First-principles data

Mg2FeH6 (Fm-3m), +4.5% shear strain between [110] and [001]; MACE-MPA-0 (machine-learned potential); lowest optical phonon at the zone centre (negative if imaginary): 168.9 cm⁻¹
Ti2MnF9 (P-3m1, no. 164); PBEsol; lowest optical phonon at the zone centre (negative if imaginary): 44.39 cm⁻¹